Computed values

r2SCAN meta-GGA gives a (110) slab of Hf4CuZn (space group #123) (slab thickness = 4.5 Å) a surface energy of 2.0 J/m².
GAM predicts that a (10-10) slab of MgYAl4 (space group #164) (slab thickness = 4.8 Å) (remark: doubtful: it includes the strain energy of another functional's geometry) has a surface energy of 1.5 J/m².
HSE06 hybrid DFT predicts that the (010) surface of WMo2Ge4Si2 (space group Fmm2) (12.1 Å film) (remark: doubtful: it includes the strain energy of another functional's geometry) has a surface energy of 2.0 J/m².
HSEsol+SOC gives a (110) slab of Ca3Pd4Bi2 (space group #12) (slab thickness = 8.4 Å) (remark: doubtful: it includes the strain energy of another functional's geometry) a surface energy of 0.9 J/m².
r2SCAN meta-GGA gives a (110) slab of Ni3Te2Se4 (space group #12) (slab thickness = 7.2 Å) a surface energy of 0.7 J/m².
HISS predicts that a (010) slab of Mg2CdTe3 (space group #9) (slab thickness = 6.8 Å) (remark: doubtful: it includes the strain energy of another functional's geometry) has a surface energy of 0.4 J/m².
DFT-LDA gives a (101) slab of Ti2Fe (space group #139) (slab thickness = 8.4 Å) (remark: doubtful: it includes the strain energy of another functional's geometry) a surface energy of 2.6 J/m².
r2SCAN+SOC predicts that a (110) slab of BaSr3Zn2 (space group #99) (slab thickness = 8.3 Å) (remark: doubtful: it includes the strain energy of another functional's geometry) has a surface energy of 0.5 J/m².
HSE06 hybrid DFT predicts that the (100) surface of TaNi4Ga (space group C2/m) (8.5 Å film) (remark: doubtful: it includes the strain energy of another functional's geometry) has a surface energy of 1.9 J/m².
vdW-DF3-opt1 predicts that a (101) slab of Ti3WCo2 (space group #123) (slab thickness = 11.5 Å) (remark: doubtful: it includes the strain energy of another functional's geometry) has a surface energy of 2.9 J/m².
DFT (PBEsol) predicts that a (10-11) slab of V2Pd2C (space group #166) (slab thickness = 9.8 Å) has a surface energy of 2.2 J/m².
r2SCAN meta-GGA gives a (100) slab of MgCo2B2 (space group #139) (slab thickness = 5.1 Å) a surface energy of 2.7 J/m².